Calculated properties

orthorhombic CdV2O4(OH)2 (space group Pnma, #62); r2SCAN+U; bulk modulus 86 GPa
Be2SbI (space group I-42d); DFT-r2SCAN; bulk modulus 40 GPa
cubic Ti3VPt4Si4 (space group P-43m, #215); DFT-r2SCAN; bulk modulus 179 GPa
rhombohedral Li13W15N28 (space group R3, #146); DFT-r2SCAN; bulk modulus 198 GPa
KYNb6Cl18 (space group R3); r2SCAN+rVV10; bulk modulus 27 GPa
Zr2TcAl3 (space group P63/mmc); DFT-r2SCAN; bulk modulus 143 GPa
orthorhombic VWNiPt3 (space group Pmm2, #25); DFT-r2SCAN; bulk modulus 264 GPa
monoclinic MgZnBeTe3 (space group Cc, #9); r2SCAN+rVV10; bulk modulus 49 GPa
Na2Nb6C3O6 (space group P63/mcm); DFT-r2SCAN; bulk modulus 134 GPa
trigonal LiMg2AsI2 (space group P-3m1, #164); r2SCAN+rVV10; bulk modulus 35 GPa
triclinic Ba3PdV4(PO4)8 (space group P1, #1); r2SCAN+U; bulk modulus 63 GPa
rhombohedral Sb2Po3 (space group R-3m, #166); r2SCAN+D4; bulk modulus 35 GPa
cubic MgZn3Te4 (space group P-43m, #215); r2SCAN+rVV10; bulk modulus 48 GPa
monoclinic Ba3Sr4Ge13 (space group P21/m, #11); DFT-r2SCAN; bulk modulus 44 GPa
orthorhombic PbCdI4 (space group Pnma, #62); r2SCAN+rVV10; bulk modulus 12 GPa
GaTa3Se6 (space group P6322); DFT-r2SCAN; bulk modulus 36 GPa
rhombohedral BaAcS2 (space group R-3m, #166); DFT-r2SCAN; bulk modulus 59 GPa
tetragonal YZr2N5 (space group P4/mmm, #123); DFT-r2SCAN; bulk modulus 168 GPa
monoclinic ThFeGe2 (space group P21/m, #11); DFT-r2SCAN; bulk modulus 106 GPa
monoclinic CuZn2GaTe4 (space group Pc, #7); DFT-r2SCAN; bulk modulus 52 GPa
tetragonal LiMgMn2Te4 (space group I-4, #82); DFT-r2SCAN; bulk modulus 32 GPa
orthorhombic W2AlB4 (space group Immm, #71); DFT-r2SCAN; bulk modulus 300 GPa
tetragonal BaLa2Mn2O7 (space group I4/mmm, #139); DFT-r2SCAN; bulk modulus 159 GPa
orthorhombic Ta2NiRhBe2 (space group Cmcm, #63); DFT-r2SCAN; bulk modulus 216 GPa
hexagonal HoIrSb (space group P-62m, #189); DFT-r2SCAN; bulk modulus 135 GPa
monoclinic Rh3Pt3Sn2Bi4 (space group C2/m, #12); r2SCAN+rVV10; bulk modulus 135 GPa
HfIrSi (space group Pnma); DFT-r2SCAN; bulk modulus 228 GPa
TbPdGa (space group Pnma); DFT-r2SCAN; bulk modulus 103 GPa
HfTi2C2Bi (space group P63/mmc); DFT-r2SCAN; bulk modulus 149 GPa
cubic Ru3Sn4Sb3 (space group Im-3m, #229); DFT-r2SCAN; bulk modulus 126 GPa
tetragonal ScMn2Co2Ni2SnSb2 (space group I-4m2, #119); DFT-r2SCAN; bulk modulus 124 GPa
KYMgCdSe2S2 (space group R3m); DFT-r2SCAN; bulk modulus 47 GPa